First-principles data

At the RPBE level, MgNi8Zn11Ge4 (Imm2, no. 44) (remark: +0.72 eV on another face) shows a difference in adsorption energy (O minus CO) calculated with the RPBE functional of 1.49 eV.

According to RPBE, Ca2Ag17 (R-3m) (remark: −0.58 eV and +0.45 eV on other faces) has a difference in adsorption energy (O minus CO) calculated with the RPBE functional of 0.80 eV.

At the RPBE level, C49 titanium disilicide (Cmcm, no. 63) shows a difference in adsorption energy (O minus CO) calculated with the RPBE functional of 0.04 eV.

At the RPBE level, Rh3In5GaTe (Fmm2, no. 42) (remark: +2.03 eV and +1.82 eV on other faces) shows a difference in adsorption energy (O minus CO) calculated with the RPBE functional of 2.10 eV.